formula  symmetry  system  functional  calculated band gap [eV]
Mg<sub>3</sub>SnF<sub>2</sub>  No. 63  at 1 GPa  LDA  0.00
Cu<sub>4</sub>Se<sub>3</sub>  No. 141  -  PBEsol  0.00
Ba<sub>3</sub>SrTaNbO<sub>9</sub>  No. 156  biaxial ε<sub>∥</sub> = +2%, (0001) plane  evGW@r2SCAN  5.35
PtPd2Zn6  C2/m  -0.75% biaxial strain in the (001) plane  HISS  0.00
ordered In<sub>0.8</sub>Al<sub>0.2</sub>As<sub>0.6</sub>Sb<sub>0.4</sub>  No. 44  -  HSE06  0.43
MoWIr6Ge8  R3  at 4 GPa  LDA  0.00
Mn<sub>2</sub>RhSe<sub>4</sub>  No. 12  parallel magnetic moments  HSE06  0.00
ZnMoF<sub>6</sub>  No. 123  33% unlike-species pairs, P4/mmm ordering  LDA  0.00
IrCoAl2  P4/mmm  +3% biaxial strain in the (001) plane, other dimensions held  SCAN  0.00
Sn<sub>5</sub>C<sub>4</sub>O  No. 166  -  HSE12s  0.00
Zr<sub>2</sub>GeC  No. 194  in the unit cell of Zr<sub>2</sub>PbC  BEEF-vdW  0.00
ordered NbS<sub>0.5</sub>Se<sub>0.5</sub>Te  No. 156  31% unlike-species pairs, P3m1 ordering  HSE06+D3(BJ)  0.00